Calculated properties

When the reaction AlEt3 → AlEt2* + Et* (AlEt3 = triethylaluminium) at a full inhibitor layer of aniline (bound by aniline → C6H6N* + ½ H2; 2.6 per nm²), less one molecule per cell, on bare Mo(110) slab (supercell area of 1.54 nm²) is calculated with optB88-vdW//r²SCAN+rVV10 (remark: not checked against measurements; an unconfirmed saddle), the TS energy relative to separated reactants is -1.48 eV, the activation energy Ea referenced to the adsorbed state is 0.40 eV and the ΔE‡ shift of the TS level by the inhibitor (inhibited − uninhibited, best site on each) is 0.59 eV.
When NH₃ on amorphous HfO₂ with 6.7 OH/nm² (undissociated, 0.84 molecules/nm²) is calculated with ωB97M-V//r²SCAN+rVV10 (remark: not checked against measurements; one small patch, and a learned potential made the glass), the adsorption energy (negative if bound) is -1.07 eV.
We ran HSE06 on r²SCAN+rVV10 geometries on the antipolar Pbca phase of ZrO₂ with 18.8% Ce substitution on the cation sublattice (zero stress, one Zr₂₆Ce₆O₆₄ special quasirandom structure (SQS)) (remark: not checked against measurements) and found that its HOMO offset relative to the polar orthorhombic Pca2_1 phase, with levels aligned at the anions is -0.09 eV and its CBM relative to the polar Pca21 phase's CBM, anion-aligned is 0.01 eV.
When *SiH₃ → *SiH₂ + *H on the Co/Si-terminated CoSi₂(110) facet is calculated with RPBE//rev-vdW-DF2, the activation energy from the adsorbed reactant is 0.19 eV.
When an O atom (bonded to 3 In and 1 Ga; 2.80 Å from the defect) at an O vacancy holding one H (charge +1; as H on metal; the missing O was bonded to 3 In and 1 Zn; nearest metals Zn at 2.0 Å, In at 2.0 Å, In at 2.7 Å, In at 3.1 Å and Ga at 3.3 Å) in InGaZnO₄ quenched into the amorphous state at 3 K ps⁻¹ is calculated with LAK on r²SCAN geometries (remark: such values missed their lab check; a learned potential made the glass), the ¹⁷O quadrupole coupling constant (C_Q) is -3.71 MHz.
When CNH adsorbed at the (011) face of PtSi with Si termination (axis convention b < a < c) is calculated with RPBE//rev-vdW-DF2 (remark: the same calculation in rev-vdW-DF2 missed its lab check), the formation energy relative to CH₄(g), NH₃(g) and H₂(g) is 3.07 eV.
We ran transition-state theory on rev-vdW-DF2//r²SCAN+rVV10 on the reaction [CO2]H* + RuO4 → [CO2]ORuO2(OH)* at a full inhibitor layer of HCOOH (bound by HCOOH + OH* → CHO2* + H2O; 4.1 per nm²), less one molecule per cell, on amorphous SiO2 with 4.1 OH per nm² (1.45 nm² cell, gas at 10 Pa) (remark: not checked against measurements; one patch of a glass that a learned potential made; the reference layer relaxed to a lower form; the slab has a lower form; with estimated vibrations) and found that its log10 of the net turnover frequency in s⁻¹ at 150 °C, neglecting competing reactions is -2.6, its log10 of the net turnover frequency in s⁻¹ at 250 °C, neglecting competing reactions is -2.0 and its log10 of the net turnover frequency in s⁻¹ at 350 °C, neglecting competing reactions is -2.0.
We ran HISS on a stack of Al2O3 on 4H-SiC(0001) (interface 1, the Si face, (0001), of 4H-SiC against Al2O3) (remark: one small model of the interface; the same calculation in HSE06 missed its lab check) and found that its valence band offset (VBM of 4H-SiC less that of amorphous Al2O3) is 1.93 eV and its conduction band offset (CBM of amorphous Al2O3 less that of 4H-SiC) is 0.90 eV.